DFT results

Cs3Au3As2 [Cmcm] / r²SCAN / formation energy -0.6 eV per atom
rhombohedral SrEuU2O8 [R-3m, #166] / r²SCAN / formation energy -3.5 eV per atom
hexagonal ZrBeB [P-6m2, #187] / r²SCAN / formation energy -0.6 eV per atom
monoclinic AgCoF5 [C2/c, #15] / r²SCAN / formation energy -1.8 eV per atom
monoclinic Rb2CoO3 [C2/m, #12] / r²SCAN / formation energy -1.4 eV per atom
hexagonal NaLu3Ni2Ge6 [P6/mmm, #191] / r²SCAN / formation energy -0.6 eV per atom
monoclinic AgPtO3 [Cc, #9] / r²SCAN / formation energy -0.2 eV per atom
tetragonal KLiCd3S4 [I-4m2, #119] / HSEsol / formation energy -0.8 eV per atom